{"compound": "Ba1 F7 Mg1 Ti1", "space_group": "P21/c", "method": "r²SCAN+U", "stiffness coefficient c46 [GPa]": -7.2}
{"compound": "Ca1 S6 Ta3", "space_group": "P63/mcm", "method": "r2SCAN meta-GGA", "shear modulus [GPa]": 46.6, "Young's modulus (Y) [GPa]": 115, "Poisson's ratio σ": 0.24, "theoretical density [g/cm^3]": 6.20, "bulk modulus [GPa]": 69.0, "elastic anisotropy (universal index)": 0.95}
{"compound": "As2 N1 Sr4", "space_group": "I4/mmm", "method": "r²SCAN+rVV10", "imaginary dielectric function ε_2 (interband only) at 3 eV": 3.3, "imaginary dielectric function ε_2 (interband only) at 5 eV": 8.0}
{"compound": "Na3 O6 Ru1 Tl2", "space_group": "C2/m", "method": "r2SCAN meta-GGA", "NN Ru–O separation [Å]": 2.00, "NN Na–O separation [Å]": 2.35, "NN Tl–O separation [Å]": 2.37}